- hafnium niobium gallium carbide HfNbGaC in No. 164, (10-10)-oriented surface, terminated by Ga (out of HfNbGa) over HfNb (out of HfNbGa) and 2 C: r²SCAN tensile surface stress averaged over directions 1.6 N/m
- Y4N3 in R-3m, (01-111) surface, ending in Y over N: r²SCAN+rVV10 surface energy 1.4 J/m2